Simulation summary

Au3InGa2 [P2_1/m, No. 11]
functional: r2SCAN
mean atoms-in-molecules (AIM) charge on Au: -0.67 e
mean atoms-in-molecules (AIM) charge on In: 0.77 e
mean atoms-in-molecules (AIM) charge on Ga: 0.62 e

BaB5O7F3 [Cmc2_1, No. 36]
functional: r2SCAN
mean atoms-in-molecules (AIM) charge on Ba: 1.73 e
mean atoms-in-molecules (AIM) charge on B: 2.45 e
mean atoms-in-molecules (AIM) charge on O: -1.63 e
mean atoms-in-molecules (AIM) charge on F: -0.86 e

MnCo4Al3 [Pmmm, No. 47]
functional: r2SCAN
mean atoms-in-molecules (AIM) charge on Mn: 0.47 e
mean atoms-in-molecules (AIM) charge on Co: -1.58 e
mean atoms-in-molecules (AIM) charge on Al: 1.96 e

Cs2MgCrS4 [Fddd, No. 70]
functional: r²SCAN+rVV10
mean atoms-in-molecules (AIM) charge on Cs: 0.83 e
mean atoms-in-molecules (AIM) charge on Mg: 1.66 e
mean atoms-in-molecules (AIM) charge on Cr: 1.36 e
mean atoms-in-molecules (AIM) charge on S: -1.17 e

Ti2PdPt9 [P4/mmm, No. 123]
functional: r2SCAN
mean atoms-in-molecules (AIM) charge on Ti: 1.70 e
mean atoms-in-molecules (AIM) charge on Pd: 0.10 e
mean atoms-in-molecules (AIM) charge on Pt: -0.39 e

Ag6Au2In [C2/c]
functional: r2SCAN
mean atoms-in-molecules (AIM) charge on Ag: 0.03 e
mean atoms-in-molecules (AIM) charge on Au: -0.44 e
mean atoms-in-molecules (AIM) charge on In: 0.67 e

Rb2TlNpSe4 [P2/m, No. 10]
functional: r²SCAN+rVV10
mean atoms-in-molecules (AIM) charge on Rb: 0.79 e
mean atoms-in-molecules (AIM) charge on Tl: 0.75 e
mean atoms-in-molecules (AIM) charge on Np: 1.86 e
mean atoms-in-molecules (AIM) charge on Se: -1.05 e

BiMgTaO5 [P21/c]
functional: r2SCAN
mean atoms-in-molecules (AIM) charge on Bi: 1.95 e
mean atoms-in-molecules (AIM) charge on Mg: 1.77 e
mean atoms-in-molecules (AIM) charge on Ta: 2.81 e
mean atoms-in-molecules (AIM) charge on O: -1.31 e

C7H7ClCoN2O4 [C2/c, No. 15]
functional: r²SCAN+rVV10
mean atoms-in-molecules (AIM) charge on Co: 1.43 e
mean atoms-in-molecules (AIM) charge on C: 0.87 e
mean atoms-in-molecules (AIM) charge on O: -1.27 e
mean atoms-in-molecules (AIM) charge on N: -1.35 e
mean atoms-in-molecules (AIM) charge on H: 0.15 e
mean atoms-in-molecules (AIM) charge on Cl: -0.73 e

TlAgThSe3 [Cmcm]
functional: r²SCAN+rVV10
mean atoms-in-molecules (AIM) charge on Tl: 0.61 e
mean atoms-in-molecules (AIM) charge on Ag: 0.15 e
mean atoms-in-molecules (AIM) charge on Th: 2.21 e
mean atoms-in-molecules (AIM) charge on Se: -0.99 e

Ca2Cu2In [Cmmm, No. 65]
functional: r2SCAN
mean atoms-in-molecules (AIM) charge on Ca: 1.34 e
mean atoms-in-molecules (AIM) charge on Cu: -0.83 e
mean atoms-in-molecules (AIM) charge on In: -1.01 e

Ba3PdGa3 [Cmcm]
functional: r2SCAN
mean atoms-in-molecules (AIM) charge on Ba: 1.06 e
mean atoms-in-molecules (AIM) charge on Pd: -1.03 e
mean atoms-in-molecules (AIM) charge on Ga: -0.72 e

LuSc(BO3)2 [R-3]
functional: r2SCAN
mean atoms-in-molecules (AIM) charge on Lu: 2.30 e
mean atoms-in-molecules (AIM) charge on Sc: 2.19 e
mean atoms-in-molecules (AIM) charge on B: 2.42 e
mean atoms-in-molecules (AIM) charge on O: -1.55 e

TiPdCu2 [Pmmn]
functional: r2SCAN
mean atoms-in-molecules (AIM) charge on Ti: 1.49 e
mean atoms-in-molecules (AIM) charge on Pd: -0.92 e
mean atoms-in-molecules (AIM) charge on Cu: -0.29 e

V3Mo2Ru [Cmmm]
functional: r2SCAN
mean atoms-in-molecules (AIM) charge on V: 0.81 e
mean atoms-in-molecules (AIM) charge on Mo: -0.56 e
mean atoms-in-molecules (AIM) charge on Ru: -1.32 e

Li2Ba3UO6 [C2/m, No. 12]
functional: r²SCAN+U
mean atoms-in-molecules (AIM) charge on Li: 0.87 e
mean atoms-in-molecules (AIM) charge on Ba: 1.35 e
mean atoms-in-molecules (AIM) charge on U: 2.69 e
mean atoms-in-molecules (AIM) charge on O: -1.41 e

SiTeSe [C2/m]
functional: r²SCAN+rVV10
mean atoms-in-molecules (AIM) charge on Si: 1.35 e
mean atoms-in-molecules (AIM) charge on Te: -0.21 e
mean atoms-in-molecules (AIM) charge on Se: -1.14 e

ordered Na0.75Li0.25At [Cmmm, No. 65]
functional: r²SCAN+rVV10
mean atoms-in-molecules (AIM) charge on Na: 0.86 e
mean atoms-in-molecules (AIM) charge on Li: 0.91 e
mean atoms-in-molecules (AIM) charge on At: -0.87 e

BaCuAuSn2 [I-4m2, No. 119]
functional: r2SCAN
mean atoms-in-molecules (AIM) charge on Ba: 1.28 e
mean atoms-in-molecules (AIM) charge on Cu: -0.20 e
mean atoms-in-molecules (AIM) charge on Au: -0.92 e
mean atoms-in-molecules (AIM) charge on Sn: -0.08 e

Sr2MgP2 [Cmc2_1, No. 36]
functional: r²SCAN+rVV10
mean atoms-in-molecules (AIM) charge on Sr: 1.41 e
mean atoms-in-molecules (AIM) charge on Mg: 1.57 e
mean atoms-in-molecules (AIM) charge on P: -2.20 e

NaTl-type LiCd [Fd-3m, No. 227]
functional: r2SCAN
mean atoms-in-molecules (AIM) charge on Li: 0.86 e
mean atoms-in-molecules (AIM) charge on Cd: -0.86 e

BaMgGeSe4 [P2_1/m, No. 11]
functional: r²SCAN+rVV10
mean atoms-in-molecules (AIM) charge on Ba: 1.49 e
mean atoms-in-molecules (AIM) charge on Mg: 1.67 e
mean atoms-in-molecules (AIM) charge on Ge: 1.04 e
mean atoms-in-molecules (AIM) charge on Se: -1.05 e

Y5AuTe4 [I4/m, No. 87]
functional: r²SCAN+rVV10
mean atoms-in-molecules (AIM) charge on Y: 1.71 e
mean atoms-in-molecules (AIM) charge on Au: -2.54 e
mean atoms-in-molecules (AIM) charge on Te: -1.50 e

Cu3SbS3 [P212121]
functional: r2SCAN
mean atoms-in-molecules (AIM) charge on Cu: 0.48 e
mean atoms-in-molecules (AIM) charge on Sb: 1.17 e
mean atoms-in-molecules (AIM) charge on S: -0.87 e

LaNp2O6 [P-1]
functional: r²SCAN+U
mean atoms-in-molecules (AIM) charge on La: 2.17 e
mean atoms-in-molecules (AIM) charge on Np: 2.65 e
mean atoms-in-molecules (AIM) charge on O: -1.24 e

W6MoCr [Cmmm, No. 65]
functional: r2SCAN
mean atoms-in-molecules (AIM) charge on W: -0.08 e
mean atoms-in-molecules (AIM) charge on Mo: 0.08 e
mean atoms-in-molecules (AIM) charge on Cr: 0.40 e

RbK2Cu2F7 [I4/mmm, No. 139]
functional: r²SCAN+U
mean atoms-in-molecules (AIM) charge on Rb: 0.90 e
mean atoms-in-molecules (AIM) charge on K: 0.89 e
mean atoms-in-molecules (AIM) charge on Cu: 1.44 e
mean atoms-in-molecules (AIM) charge on F: -0.80 e

Cu3GeS4 [I-42m, No. 121]
functional: r2SCAN
mean atoms-in-molecules (AIM) charge on Cu: 0.59 e
mean atoms-in-molecules (AIM) charge on Ge: 1.33 e
mean atoms-in-molecules (AIM) charge on S: -0.78 e

YMnCo3B [P6/mmm, No. 191]
functional: r2SCAN
mean atoms-in-molecules (AIM) charge on Y: 1.64 e
mean atoms-in-molecules (AIM) charge on Mn: 0.12 e
mean atoms-in-molecules (AIM) charge on Co: -0.39 e
mean atoms-in-molecules (AIM) charge on B: -0.58 e

Li2EuYF8 [I-4, No. 82]
functional: r2SCAN
mean atoms-in-molecules (AIM) charge on Li: 0.92 e
mean atoms-in-molecules (AIM) charge on Eu: 2.32 e
mean atoms-in-molecules (AIM) charge on Y: 2.41 e
mean atoms-in-molecules (AIM) charge on F: -0.82 e

Cs2B12I12 [R-3, No. 148]
functional: r²SCAN+rVV10
mean atoms-in-molecules (AIM) charge on Cs: 0.84 e
mean atoms-in-molecules (AIM) charge on B: 0.18 e
mean atoms-in-molecules (AIM) charge on I: -0.32 e

Tl4Zr6CCl18 [C2/m, No. 12]
functional: r²SCAN+rVV10
mean atoms-in-molecules (AIM) charge on Tl: 0.78 e
mean atoms-in-molecules (AIM) charge on Zr: 1.99 e
mean atoms-in-molecules (AIM) charge on C: -2.45 e
mean atoms-in-molecules (AIM) charge on Cl: -0.70 e